Computed values

Sc3RuLi2 (P4/mmm) was studied in r²SCAN, where its lattice parameter a equals 3.210 Å, its c-axis lattice parameter equals 12.11 Å, its theoretical density equals 3.323 g/cm^3, its mean NN distance equals 2.948 Å and its average distance d_avg from Li to the 14 nearest atoms equals 3.340 Å.

B2 cobalt aluminide was studied in EAM (force field), where its volume per atom equals 13.1 A^3/atom.

Within r²SCAN, monoclinic HfNb2TiN2 (#6) is found to have a volume per atom of 13.6 A^3/atom.

Within r²SCAN, Li3InAg2At6 (P31m) is found to have a directionally averaged hole effective mass (harmonic mean) of 1.391 mₑ.

ottemannite (tin sesquisulfide) (+0.5% uniaxial deformation along [010]) was studied in PBEsol0, where its theoretical min. direct gap equals 2.028 eV, its elastic strain energy equals 0.140 meV per atom and its uniaxial stress σ (positive in tension) equals 0.389 GPa.

orthorhombic Mg2SnZn2Te5 (#44) was studied in r²SCAN, where its minimum optical phonon frequency ω_min at the Γ point (imaginary modes negative) equals 24.10 cm⁻¹, its orientationally averaged electronic relative permittivity εr,∞ equals 7.299 and its long-wavelength refractive index n∞ averaged over polarisation directions equals 2.702.

Within GGA-PBEsol, Cs2SiCl5I (I4mm) (remark: without LO-TO splitting) is found to have an ω_max(Γ) of 408 cm⁻¹.

Within mBEEF, rhombohedral CdGa4P4Se (#160) (remark: doubtful: it includes the strain energy of another functional's geometry) is found to have a formation enthalpy of -0.46 eV per atom.

Within SevenNet-l3i5 (machine-learned potential), tetragonal Ti2Pt2GeSi (#115) (under biaxial strain of -1.2% in the (001) plane) is found to have an elastic strain energy of 2.123 meV per atom and a mean in-plane normal stress in the tension-positive convention of -1.623 GPa.

Within r²SCAN, HfZrAu2 (P4mm) is found to have a volume per atom of 19.6 A^3/atom.

tetragonal CaV2Ga4 (#139) was studied in PET-OMAD-S (machine-learned potential), where its stiffness matrix element C44 equals 65.07 GPa, its Poisson's ratio (Hill) equals 0.233, its polycrystalline longitudinal elastic wave velocity vl equals 5.591 km s⁻¹, its vt (polycrystal) equals 3.299 km s⁻¹ and its Debye temperature from elastic constants equals 432.9 K.

Within GGA-PBEsol, WPd4 (I4/m) (on the lattice of WNi4) is found to have a room-temperature resistivity of 9.1 μΩ·cm.